amorphous InGaZnO4, O atom (neighbours Ga at 1.96 Å (which has 4 O), In at 2.12 Å (5 O), Zn at 2.16 Å (4 O), In at 2.23 Å (5 O); 2.07 Å from the defect) at an O vacancy holding one H (charge -1; as H on metal; the missing O was bonded to 1 In, 2 Ga and 1 Zn; nearest metals Ga at 1.8 Å, Ga at 2.1 Å, In at 2.3 Å, Zn at 2.4 Å and In at 3.7 Å) | HSE06 on r2SCAN geometries (remark: such values missed their lab check; a learned potential made the glass; metals trap two of the electrons, and in HSE06 such forms are almost never as stable as charge +1) | ¹⁷O C_Q: -2.63 MHz | quadrupolar asymmetry parameter η<sub>Q</sub>: 0.71